First-principles data

Crystal	Space group	Method	Arithmetic mean of the Voigt and Reuss shear moduli [GPa]	Modulus of elasticity (Hill average) [GPa]	Polycrystalline Poisson's ratio ν (Hill average)	Polycrystalline longitudinal sound velocity [km s⁻¹]	Aggregate shear-wave velocity VS [km s⁻¹]	θD from elastic constants [K]
Cu2Sc2SeSTe2	C2	DFT-PBEsol	32.58	83.44	0.281	4.308	2.379	285.9